When orthorhombic Au3 Sn1 Y2 (space group Pmm2, #25) is calculated with DFT (r2SCAN), the yttrium 4d occupation number per atom is 2.1, the normalized first moment of the occupied Y 4d projected density of states about EF is -2.79 eV, the gold 5d occupation number per atom is 9.6, the normalized first moment of the occupied Au 5d projected density of states about EF is -4.99 eV, the tin 5s occupation number per atom is 1.4 and the normalized first moment of the occupied Sn 5s projected density of states about EF is -7.95 eV.

When hexagonal Hf2 Nb1 Zn6 (space group P6/mmm, #191) is calculated with DFT (r2SCAN), the hafnium 5d occupation number per atom is 3.7, the normalized first moment of the occupied Hf 5d projected density of states about EF is -2.04 eV, the niobium 4d occupation number per atom is 4.9, the normalized first moment of the occupied Nb 4d projected density of states about EF is -1.79 eV, the zinc 3d occupation number per atom is 9.9 and the normalized first moment of the occupied Zn 3d projected density of states about EF is -7.31 eV.

We ran DFT (r2SCAN) on monoclinic Ga3 La3 Ni1 (space group C2/m, #12) and found that its gallium 4s occupation number per atom is 1.2, its normalized first moment of the occupied Ga 4s projected density of states about EF is -6.02 eV, its gallium 4p occupation number per atom is 2.2 and its normalized first moment of the occupied Ga 4p projected density of states about EF is -1.68 eV.

When monoclinic C1 Na3 Ni1 O7 Si1 (space group P2_1/m, #11) is calculated with r2SCAN+U, the oxygen 2p occupation number per atom is 5.0 and the DOS-weighted average of E − E_VBM over occupied O 2p states is -2.88 eV.

When tetragonal Ga2 Pd4 Sr1 (space group P4_2/mnm, #136) is calculated with DFT (r2SCAN), the palladium 4d occupation number per atom is 9.4, the normalized first moment of the occupied Pd 4d projected density of states about EF is -2.94 eV, the gallium 4s occupation number per atom is 1.3, the normalized first moment of the occupied Ga 4s projected density of states about EF is -6.60 eV, the gallium 4p occupation number per atom is 2.1 and the normalized first moment of the occupied Ga 4p projected density of states about EF is -3.03 eV.

When triclinic B2 O6 Pd1 Sn1 (space group P-1, #2) is calculated with DFT (r2SCAN), the palladium 4d occupation number per atom is 8.6, the DOS-weighted average of E − E_VBM over occupied Pd 4d states is -1.57 eV, the tin 5s occupation number per atom is 0.7, the DOS-weighted average of E − E_VBM over occupied Sn 5s states is -8.81 eV, the tin 5p occupation number per atom is 0.9 and the DOS-weighted average of E − E_VBM over occupied Sn 5p states is -6.39 eV.

We ran DFT (r2SCAN) on hexagonal Mg1 Pd1 Y1 (space group P-62m, #189) and found that its yttrium 4d occupation number per atom is 2.1, its normalized first moment of the occupied Y 4d projected density of states about EF is -2.04 eV, its palladium 4d occupation number per atom is 9.4 and its normalized first moment of the occupied Pd 4d projected density of states about EF is -3.45 eV.

We ran DFT (r2SCAN) on monoclinic O6 Pb1 Ti2 (space group C2/m, #12) and found that its lead 6s occupation number per atom is 1.0, its DOS-weighted average of E − E_VBM over occupied Pb 6s states is -6.78 eV, its lead 6p occupation number per atom is 0.8, its DOS-weighted average of E − E_VBM over occupied Pb 6p states is -3.36 eV, its titanium 3d occupation number per atom is 1.9 and its DOS-weighted average of E − E_VBM over occupied Ti 3d states is -2.89 eV.

When Sc2Te5O13 (space group P-1) is calculated with r2SCAN+rVV10, the scandium 3d occupation number per atom is 1.1, the DOS-weighted average of E − E_VBM over occupied Sc 3d states is -3.28 eV, the tellurium 5s occupation number per atom is 1.4, the DOS-weighted average of E − E_VBM over occupied Te 5s states is -8.05 eV, the tellurium 5p occupation number per atom is 1.9 and the DOS-weighted average of E − E_VBM over occupied Te 5p states is -4.40 eV.

We ran r2SCAN+U on tetragonal Co1 Mg30 Nb1 O32 (space group P4/mmm, #123) and found that its cobalt 3d occupation number per atom is 7.9, its DOS-weighted average of E − E_VBM over occupied Co 3d states is -0.84 eV, its niobium 4d occupation number per atom is 3.4, its DOS-weighted average of E − E_VBM over occupied Nb 4d states is -3.61 eV, its oxygen 2p occupation number per atom is 5.5 and its DOS-weighted average of E − E_VBM over occupied O 2p states is -5.35 eV.

We ran r2SCAN+U on orthorhombic Fe5 Ge3 O12 (space group Fdd2, #43) and found that its iron 3d occupation number per atom is 5.9, its DOS-weighted average of E − E_VBM over occupied Fe 3d states is -4.93 eV, its germanium 4s occupation number per atom is 0.5, its DOS-weighted average of E − E_VBM over occupied Ge 4s states is -9.09 eV, its germanium 4p occupation number per atom is 1.0 and its DOS-weighted average of E − E_VBM over occupied Ge 4p states is -6.03 eV.

When LaTiN2 (space group Pmmn) is calculated with DFT (r2SCAN), the nitrogen 2p occupation number per atom is 4.0 and the normalized first moment of the occupied N 2p projected density of states about EF is -4.07 eV.

We ran r2SCAN+U on orthorhombic Np2 O6 U1 (space group Immm, #71) and found that its neptunium 5f occupation number per atom is 3.7, its DOS-weighted average of E − E_VBM over occupied Np 5f states is -1.81 eV, its oxygen 2p occupation number per atom is 4.7 and its DOS-weighted average of E − E_VBM over occupied O 2p states is -4.14 eV.

We ran r2SCAN+rVV10 on Rb5O2I (space group Cmcm) and found that its rubidium 4p occupation number per atom is 6.0, its DOS-weighted average of E − E_VBM over occupied Rb 4p states is -11.33 eV, its oxygen 2p occupation number per atom is 5.4, its DOS-weighted average of E − E_VBM over occupied O 2p states is -0.33 eV, its iodine 5p occupation number per atom is 5.7 and its DOS-weighted average of E − E_VBM over occupied I 5p states is -3.70 eV.

We ran DFT (r2SCAN) on rhombohedral K2 O12 Ta3 W1 (space group R-3m, #166) and found that its oxygen 2p occupation number per atom is 4.9 and its normalized first moment of the occupied O 2p projected density of states about EF is -2.12 eV.

We ran DFT (r2SCAN) on SrMnOS (space group Cmc21) and found that its manganese 3d occupation number per atom is 5.3, its DOS-weighted average of E − E_VBM over occupied Mn 3d states is -1.85 eV, its oxygen 2p occupation number per atom is 5.3, its DOS-weighted average of E − E_VBM over occupied O 2p states is -3.27 eV, its sulfur 3p occupation number per atom is 5.3 and its DOS-weighted average of E − E_VBM over occupied S 3p states is -2.58 eV.